formula & system & theory & remark & work function with the adsorbate [eV] \\
\hline
bare Ru(0001) & reacted SiMe2Cl2 (split into C2H6ClSi (on Ru) and Cl (on Ru)), coverage 0.99 per nm² & r²SCAN on r²SCAN+rVV10 geometries & other products may be lower & 4.43 \\
bare Ir(111) surface & intact adsorbed pyrrole, coverage 0.98 per nm² & r²SCAN on r²SCAN+rVV10 geometries & - & 4.01 \\
half-monolayer (2×1) phase of O in triply coordinated sites on Mo(110) & reacted acetylacetone (enol) (split into C5H7O2 (on Mo) and H (on Mo)), coverage 0.89 per nm² & r²SCAN on r²SCAN+rVV10 geometries & other products may be lower & 3.80 \\
bare Cu(111) & reacted PCl3 (split into P (on Cu) and 3 × Cl (on Cu)), coverage 1.14 per nm² & r²SCAN on r²SCAN+rVV10 geometries & other products may be lower & 5.37 \\